At the DFT (r2SCAN) level, ordered TaTe₁.₅Se₀.₅ (P3̄m1) shows a calculated bandgap of 0.0 eV.
According to hybrid DFT (HSE06), ordered Cd₀.₂₅Hg₀.₅Zn₀.₂₅Te (P4̄m2) has a calculated bandgap of 0.8 eV.
According to AM05, Y₃AuZn₂ (P4/mmm) has a calculated bandgap of 0.0 eV.
At the hybrid DFT (HSE06) level, Sn5S2Te3 (Cm) shows a calculated bandgap of 0.4 eV.
According to HISS, Ru2CuAl (P4mm) (on the lattice of Ag2CuAl) has a calculated bandgap of 0.0 eV.
According to HSE06+D3(BJ), La₂InSbTe₆ (Cm) has a calculated bandgap of 0.8 eV.
According to r2SCAN+rVV10, SnPt₂S₄Se₂ (P3m1) (-3% axial strain in the [11̄00] direction) has a calculated bandgap of 0.6 eV.
At the hybrid DFT (HSE06) level, ordered Sc₀.₇₅In₀.₂₅N (Pmmm) (+1.2% biaxial strain parallel to (010)) shows a calculated bandgap of 1.8 eV.